{"compound": "SrFe2SiP", "space_group": "I4mm", "system": "on the lattice of CaFe2SiP", "method": "DFT-HSE06", "D(E) averaged from about 0.2 eV below to about 0.2 eV above E_F [states/eV per atom]": 0.327}
{"compound": "Ta₂Ti₃W", "space_group": "#38", "system": "at the lattice parameters of Ta₂WMo₃", "method": "rVV10", "D(E) averaged from about 0.2 eV below to about 0.2 eV above E_F [states/eV per atom]": 1.429}
{"compound": "AgCd₃Ir₂", "space_group": "#123", "method": "DFT (LDA)", "D(E) averaged from about 0.2 eV below to about 0.2 eV above E_F [states/eV per atom]": 0.369}
{"compound": "Cu₂GeS₃ (copper germanium sulfide)", "space_group": "#44", "system": "under uniaxial strain of -0.75% in the [010] direction", "method": "r2SCAN+SOC", "D(E) averaged from about 0.2 eV below to about 0.2 eV above E_F [states/eV per atom]": 0.065, "strain energy [meV atom⁻¹]": 0.364, "uniaxial stress (+ tensile, − compressive) [GPa]": -0.843}
{"compound": "Zr3NiO", "space_group": "Cmcm", "method": "DFT-PBEsol", "D(E) averaged from about 0.2 eV below to about 0.2 eV above E_F [states/eV per atom]": 0.668}
{"compound": "ordered Hf₀.₅Ti₀.₅Al", "space_group": "#123", "method": "HISS", "D(E) averaged from about 0.2 eV below to about 0.2 eV above E_F [states/eV per atom]": 0.431, "avg. Fermi velocity v_F [10⁵ m/s]": 5.909}
{"compound": "Mo₂S₄Se₂Ti", "space_group": "#164", "method": "rVV10+SOC", "D(E) averaged from about 0.2 eV below to about 0.2 eV above E_F [states/eV per atom]": 0.480}
{"compound": "Ru₂VZn", "space_group": "#123", "method": "DFT-HSE06", "D(E) averaged from about 0.2 eV below to about 0.2 eV above E_F [states/eV per atom]": 0.470, "avg. Fermi velocity v_F [10⁵ m/s]": 4.702}